Simulation summary

(2×1)-reconstructed Ge(100) with OH/H-capped dimers (one of each per dimer, every OH on the same side of the row) after OH→F exchange of 2.3 per nm², removal of one surface atom as GeF(g), surface unit cell of 1.28 nm²
functional: HSE06//r2SCAN+rVV10
remark: not checked against measurements; an upper bound
removal energy (at the easiest site found, with any ligands taken from the surface): 4.68 eV